First-principles data

formula & space group & case & functional & result \\
\hline
In3P2As (100) surface & C2, monoclinic & 12.6 Å thick film & r²SCAN+D3(BJ) & E_vac − E_VBM 5.27 eV \\
Y3AuAl3Ge2 & P-62m & - & DFT (PBEsol) & B0 91 GPa \\